Computed values

| Compound | Symmetry | Method | Result |
|---|---|---|---|
| CePd3In2 | Pnma | DFT (r2SCAN) | density ρ 9.63 g/cc; energy relative to the most stable decomposition products -32 meV atom⁻¹; cohesive energy (E_coh) 4.28 eV per atom; D(EF) 0.44 per eV per atom |
| orthorhombic Ca₂SiSe₄ | Pnma | DFT (r2SCAN) | density ρ 3.55 g/cc; energy relative to the most stable decomposition products -1 meV atom⁻¹; cohesive energy (E_coh) 4.26 eV per atom |
| monoclinic Nb₂Te | C2/m | DFT (r2SCAN) | density ρ 8.28 g/cc; energy relative to the most stable decomposition products 19 meV atom⁻¹; cohesive energy (E_coh) 5.37 eV per atom; D(EF) 0.51 per eV per atom |
| rhombohedral PtSr₄O₆ | R3̄c | DFT (r2SCAN) | density ρ 6.52 g/cc; energy relative to the most stable decomposition products -83 meV atom⁻¹; cohesive energy (E_coh) 5.21 eV per atom |